Q: What does revPBE give for Pt10Tl2AsP (Pmmm) (remark: doubtful: it includes the strain energy of another functional's geometry)?
A: The energy of formation is -0.08 eV/atom.

Q: What does PBEsol give for VScAs$_2$ (R$\bar{3}$m)?
A: The energy of formation is -0.80 eV/atom.

Task: estimate the LDA result for Cd3S2Te (P3m1).
Answer: energy of formation -0.54 eV/atom

Task: estimate the PW91 result for In6P3As2Sb (P-4m2) (remark: doubtful: it includes the strain energy of another functional's geometry).
Answer: energy of formation -0.20 eV/atom

Q: What does PBEsol give for LaRuFe2O6 (No. 146)?
A: The energy of formation is -1.66 eV/atom.

Q: What does PBEsol give for Ti$_2$SrBaO$_6$ (Fm$\bar{3}$m)?
A: The energy of formation is -3.20 eV/atom.

Task: estimate the PBE result for wurtzite BAs (P6$_3$mc).
Answer: energy of formation -0.01 eV/atom

Q: What does LDA give for CrTiP (P$\bar{6}$2m) (remark: doubtful: it includes the strain energy of another functional's geometry)?
A: The energy of formation is -1.07 eV/atom.

Q: What does PET-MAD-S 1.6 (machine-learned potential) give for Hf$_2$Si$_3$C$_5$ (R3m)?
A: The energy of formation is -0.17 eV/atom.

Q: What does PET-OMAD-S (machine-learned potential) give for trigonal SrGe$_2$?
A: The energy of formation is -0.54 eV/atom.

Task: estimate the PBEsol result for TlSbI$_4$ (Cmmm).
Answer: energy of formation -0.57 eV/atom

Task: estimate the r2SCAN result for Ti9Nb (P-6m2).
Answer: energy of formation 0.03 eV/atom

Task: estimate the PBEsol result for CuLiS (P$\bar{4}$2m).
Answer: energy of formation -0.73 eV/atom

Task: estimate the PBE result for SiWSe5 (I4mm) (remark: doubtful: it includes the strain energy of another functional's geometry).
Answer: energy of formation 0.28 eV/atom

Q: What does PBEsol give for CdSn$_2$S$_3$ (P$\bar{3}$m1)?
A: The energy of formation is -0.48 eV/atom.

Q: What does PW91 give for Cu2SSe (P3m1)?
A: The energy of formation is -0.18 eV/atom.

Task: estimate the PBEsol result for WNbCN (P3m1) (remark: doubtful: it includes the strain energy of another functional's geometry).
Answer: energy of formation -0.71 eV/atom

Q: What does PBEsol give for Ti4CoNi3Si4 (Pm) (remark: doubtful: it includes the strain energy of another functional's geometry)?
A: The energy of formation is -0.89 eV/atom.

Q: What does LDA give for Zn2SSe (R3m) (remark: doubtful: it includes the strain energy of another functional's geometry)?
A: The energy of formation is -0.77 eV/atom.

Q: What does SevenNet-0 (machine-learned potential) give for GeZr$_2$O$_6$ (I4/mmm)?
A: The energy of formation is -2.52 eV/atom.

Q: What does PET-OMat-S (machine-learned potential) give for MnPd (P$\bar{3}$m1)?
A: The energy of formation is 0.00 eV/atom.

Q: What does PBE give for Ni$_3$La$_2$TmLi (Cmcm)?
A: The energy of formation is -0.28 eV/atom.

Q: What does r2SCAN give for Al$_{10}$MoNb (P312) (remark: doubtful: it includes the strain energy of another functional's geometry)?
A: The energy of formation is -0.26 eV/atom.

Q: What does r2SCAN give for Sn$_3$Si$_5$ (Cmm2)?
A: The energy of formation is 0.16 eV/atom.